Calculated properties

[MACE-MPA-0 (machine-learned potential)] BaRhBiO₆ (space group No. 163): volume per atom = 17.2 Å³/atom
[rev-vdW-DF2] YOBr (space group No. 166), constrained to the YOCl lattice: Hill-averaged shear modulus GH = 36.52 GPa, E_VRH = 95.13 GPa, C11 = 148.8 GPa, C12 = 64.85 GPa, C13 = 47.49 GPa
[HSEsol] δ-AuSn (space group P63/mmc), +2% biaxial strain in the (0001) plane, other dimensions held: electronic DOS in a window of about ±0.2 eV centered on the Fermi energy = 0.299 states/eV per atom, average band velocity magnitude at EF = 12.97 10⁵ m/s
[PET-MAD-S 1.6 (machine-learned potential)] SnCd₄SeTe₄ (space group No. 139): Hill-averaged shear modulus GH = 24.54 GPa, E_VRH = 63.29 GPa, C11 = 85.72 GPa, C12 = 37.94 GPa, C13 = 31.26 GPa, C33 = 79.22 GPa
[HSE06 hybrid DFT] GeBiSbSe4 (space group Pm), Pm order with 56% unlike pairs: theoretical band gap = 0.40 eV
[r²SCAN+rVV10] Ti4MnCu3 (space group P4/mmm): magnetization M = 0.33 μB per atom
[PET-MAD-S 1.6 (machine-learned potential)] Cs₄TlAs₃ (space group No. 25): volume per atom = 41.0 Å³/atom
[BEEF-vdW] VCd₃ (space group No. 221), ε_[110] = -1.5%, uniaxial (remark: not the ground state): magnetization M = 0.75 μB per atom
[HSE06 hybrid DFT] ZrTi2Pt2NiGe3 (space group P1), P1 order with 50% unlike pairs: volume per atom = 17.2 Å³/atom
[GFN1-xTB (tight binding)] 8H-SiC (space group No. 186), (11-20) in-plane biaxial strain of -2.4%: reciprocal of the direction-averaged inverse hole effective mass = 0.852 m_0, energy difference ΔE with respect to the unstrained lattice = 18.85 meV/atom, average in-plane stress (tensile positive) = -11.40 GPa [expt.: unstrained SiC (4H, P63mc): hole mass = 1 m_e (density-of-states)]
[PET-OMat-S (machine-learned potential)] LaCsSe₂ (space group No. 166): E_f = -1.81 eV atom⁻¹
[DFT-LDA] Rb₂CdPbTe₄ (space group No. 121) (remark: doubtful: the gap is so narrow that the bands may be crossed or inverted): theoretical band gap = 0.07 eV